{"formula": "GaPbIO6", "sg": "P312", "xc": "DFT-r2SCAN", "mean electron effective mass [electron masses]": 0.50}
{"formula": "In2GaTe2S", "sg": "No. 99", "xc": "DFT (LDA)", "formation energy [eV per atom]": -0.14}
{"formula": "Ti2Co3Ga", "sg": "No. 166", "xc": "SevenNet-l3i5 (machine-learned potential)", "bulk modulus [GPa]": 176}
{"formula": "Sc4AuAg2Cd", "sg": "R-3m", "xc": "DFT-PBEsol", "volume [Å³ per atom]": 19.6}
{"formula": "Zr4MnPdP2", "sg": "No. 6", "xc": "DFT-PBEsol", "density of states within about 0.2 eV of the Fermi level [states/eV per atom]": 0.775, "spin polarisation near the Fermi level [%]": -5.06, "largest spin moment on one atom [μB]": 1.681}
{"formula": "Zr3PtPdNiCd3", "sg": "No. 189", "xc": "LAK", "calculated band gap [eV]": 0.00}
{"formula": "TaSn2Pt2Te10", "sg": "No. 12", "xc": "rev-vdW-DF2", "volume [Å³ per atom]": 28.2}
{"formula": "Ti4CoPt", "sg": "No. 123", "xc": "DFT-r2SCAN", "formation energy [eV per atom]": -0.52}